Computed values

According to ωB97M-V//r²SCAN+rVV10, the reaction Ru(tmm)(CO)3 → Ru(tmm)(CO)2* + CO (Ru(tmm)(CO)3 = tricarbonyl(trimethylenemethane)ruthenium) at a full inhibitor layer of HCOOH (bound by HCOOH + OH* → CHO2* + H2O; 1.4 per nm²) on methylated amorphous SiO2 (a model of SiOCH), with 2.8 Si-CH3 and 1.4 OH per nm² (1.45 nm² cell) (remark: not checked against measurements; one patch of a glass that a learned potential made; the slab may have a lower form) has a reaction energy to the adsorbed products, relative to the separated reactants of 0.59 eV and a reaction energy including product desorption, relative to the separated reactants of 0.82 eV.

According to PBE0-D3(BJ)/SMD//B3LYP-D4, neutral Si–Ge bond hydrolysis in Si(GeH3)2F–GeH3 (SiGe cluster model) in water (neat H₂O, associative path, 3 added explicit H₂O) (remark: this method missed its lab check; the change with temperature is unreliable; ωB97M-V's barriers for Ge and SiGe are far above those from measured etch rates) has a log10 k (Eyring, per bond, k in s⁻¹, 80 °C, pure water) of -0.8 and a log10 k (Eyring, per bond, k in s⁻¹, 160 °C, pure water) of 0.2.

At the transition-state theory on optB88-vdW//r²SCAN+rVV10 level, the reaction iPrOH → OiPr* + H* (by O-H scission; iPrOH = isopropanol) on clean (110) facet of W (lateral cell area 1.13 nm², under 10 Pa of gas) (remark: r2SCAN+rVV10 missed its lab check on sticking probabilities) shows an E_a(from adsorbed state, 250 °C) in the Arrhenius rate law of 0.18 eV, a log10[k(250 °C)/s⁻¹] for the adsorbed precursor state reacting of 10.6, a lg(k_rev/s⁻¹), T = 250 °C of -3.8 and a decadic logarithm of the reaction probability per incident molecule at 250 °C of 0.0.

According to HSE06+D3(BJ)//r²SCAN+rVV10, a 4-atom In cluster on Si(100)-(2×1):H with one H on each dimer atom (unreacted on the surface) (remark: the same calculation in r2SCAN+rVV10 missed its lab check; rests on an intact structure that is metastable against reacting with the surface; the program warned about an electronic state; the flat form isn't level) has an energy of the heaped or upright form less the flat-lying form of 0.29 eV.